DFT results

Calculations on iridium triantimonide (IrSb3) [Im-3] with PBE0 yield a characteristic Debye temperature Θ of 318 K. When IrSb3 (Im-3) is measured, the Debye temperature is 303 K (skutterudite).

Calculations on AlB2-type tantalum diboride [P6/mmm] with HSEsol yield a characteristic Debye temperature Θ of 679 K. Experimentally, TaB2 (P6/mmm) has a Debye temperature of 452 K (calorimetric, low temperature, acoustic modes only convention, low-temperature heat capacity).

With HSE06+D3, we obtain for CsCl-type TlBr [Pm-3m] a characteristic Debye temperature Θ of 131 K. In experiments on it, the Debye temperature is 116 K (cubic, single crystal).

Calculations on yttrium aluminum garnet (Y3Al5O12) with HSE06 yield a characteristic Debye temperature Θ of 745 K. In the lab, it shows a Debye temperature of 741 K (garnet, single crystal, from elastic constants, from measured elastic constants, Brillouin scattering).